Simulation summary

With HSE06, we obtain for a neutral Fe interstitial in α-FeMoO4 [C2/m] (24-atom cell) (remark: doubtful) a cell spin magnetic moment of 18 μB and a largest on-site spin moment of 4.005 μB. With LDA, we obtain for a C-on-O substitution (4-fold site) in HP-clinoenstatite magnesium metasilicate (site fraction 1/24) a cell spin magnetic moment of 2 μB and a largest on-site spin moment of 1.495 μB. With PBEsol+SOC, we obtain for the neutral Si vacancy in ordered Mg0.5Zn1.5SiO4 [C2, #5] (supercell of 28 atoms) a cell spin magnetic moment of 3.999 μB, a largest on-site spin moment of 0.704 μB and a largest absolute orbital contribution to an atom's magnetic moment of 0.009 μB. Calculations on an As-on-S substitution (2-fold site) in stibnite antimony trisulfide [Pnma, #62] (site fraction 1/24) with LDA yield a cell spin magnetic moment of 1 μB and a largest on-site spin moment of 0.546 μB. Calculations on a W-on-Cr substitution in CrPO5 [Cc, #9] (site fraction 1/4) with WC yield a cell spin magnetic moment of 4 μB and a largest on-site spin moment of 1.761 μB. With r²SCAN, we obtain for a neutral Ta vacancy in TaO2F [Imma] (32-atom cell) a cell spin magnetic moment of 3 μB and a largest on-site spin moment of 0.644 μB. With GGA-PBEsol, we obtain for Ba3CaRu2O9 [P-3m1, #164] a cell spin magnetic moment of 0.000 μB and a largest on-site spin moment of 0.000 μB. With r2SCAN+rVV10, we obtain for a neutral Ge-on-S antisite defect (next to 1 Cr, 1 Cu and 2 Ge) in CuCrGeS4 [C2/m, #12] (supercell of 28 atoms) (remark: doubtful: the moment doesn't fit the electron count, so bands are partly filled on this k-mesh) a cell spin magnetic moment of 1.222 μB and a largest on-site spin moment of 2.871 μB.